Calculated properties

PdPt3 (Pm-3m) / GGA-PBEsol / volumetric mass density 19.32 g/cm^3 / average nearest-neighbor distance 2.760 Å / unit-cell edge length a 3.903 Å / mean interatomic distance between palladium and its 12 nearest neighbouring atoms 2.760 Å / mean interatomic distance between platinum and its 12 nearest neighbouring atoms 2.760 Å
Cd3Se2Te2Zn (Cmm2, No. 35) / GGA-PBE / volumetric mass density 5.424 g/cm^3 / average nearest-neighbor distance 2.636 Å / unit-cell edge length a 8.886 Å / length of lattice vector b 8.944 Å / c-axis lattice parameter 6.285 Å / mean interatomic distance between selenium and its 4 nearest neighbouring atoms 2.668 Å
CaO6SrTi2 (Fm-3m, No. 225) / r2SCAN meta-GGA / volumetric mass density 4.539 g/cm^3 / average nearest-neighbor distance 2.101 Å / unit-cell edge length a 7.761 Å / mean interatomic distance between strontium and its 12 nearest neighbouring atoms 2.744 Å / mean interatomic distance between calcium and its 12 nearest neighbouring atoms 2.744 Å
In5GaAl2P8 (Amm2) / GGA-PBE / volumetric mass density 4.059 g/cm^3 / average nearest-neighbor distance 2.448 Å / unit-cell edge length a 8.174 Å / length of lattice vector b 8.175 Å / c-axis lattice parameter 11.58 Å / mean interatomic distance between gallium and its 4 nearest neighbouring atoms 2.422 Å
Al4AsN2P (Amm2, No. 38) / GGA-PBE / volumetric mass density 3.225 g/cm^3 / average nearest-neighbor distance 2.084 Å / unit-cell edge length a 3.495 Å / length of lattice vector b 7.109 Å / c-axis lattice parameter 10.02 Å / mean interatomic distance between phosphorus and its 4 nearest neighbouring atoms 2.320 Å
SrPbS2O8 (Pmc21) / GGA-PBE / volumetric mass density 4.933 g/cm^3 / average nearest-neighbor distance 1.669 Å / unit-cell edge length a 5.497 Å / length of lattice vector b 7.017 Å / c-axis lattice parameter 8.499 Å / mean interatomic distance between strontium and its 10 nearest neighbouring atoms 2.791 Å
H4LiNaPt (I-4m2, No. 119) / GGA-PBE / volumetric mass density 4.681 g/cm^3 / average nearest-neighbor distance 1.866 Å / unit-cell edge length a 5.064 Å / c-axis lattice parameter 6.337 Å / mean interatomic distance between sodium and its 8 nearest neighbouring atoms 2.394 Å / mean interatomic distance between lithium and its 8 nearest neighbouring atoms 2.394 Å
HgMg5SSe3Te2 (Cm, No. 8) / GGA-PBEsol / volumetric mass density 4.170 g/cm^3 / average nearest-neighbor distance 2.583 Å / unit-cell edge length a 15.83 Å / length of lattice vector b 4.315 Å / c-axis lattice parameter 10.22 Å / angle β between the conventional lattice vectors a and c 105.2 °
HfN4Si2 (Pm, No. 6) / GGA-PBEsol / volumetric mass density 5.642 g/cm^3 / average nearest-neighbor distance 1.777 Å / length of lattice vector b 3.057 Å / c-axis lattice parameter 7.897 Å / angle β between the conventional lattice vectors a and c 115.0 ° / mean interatomic distance between hafnium and its 4 nearest neighbouring atoms 2.008 Å
Al2BiLuO6 (R3, No. 146) / GGA-PBE / volumetric mass density 8.153 g/cm^3 / average nearest-neighbor distance 1.986 Å / unit-cell edge length a 5.342 Å / c-axis lattice parameter 13.20 Å / mean interatomic distance between bismuth and its 6 nearest neighbouring atoms 2.410 Å / mean interatomic distance between lutetium and its 6 nearest neighbouring atoms 2.312 Å
F10MgV2Zn (C2, No. 5) / r2SCAN meta-GGA / volumetric mass density 3.664 g/cm^3 / average nearest-neighbor distance 1.922 Å / unit-cell edge length a 8.504 Å / length of lattice vector b 6.110 Å / c-axis lattice parameter 7.435 Å / angle β between the conventional lattice vectors a and c 116.5 °
ClI3Tl2Zn (P21, No. 4) / GGA-PBE / volumetric mass density 5.059 g/cm^3 / average nearest-neighbor distance 2.721 Å / unit-cell edge length a 8.101 Å / length of lattice vector b 7.910 Å / c-axis lattice parameter 9.684 Å / angle β between the conventional lattice vectors a and c 109.6 °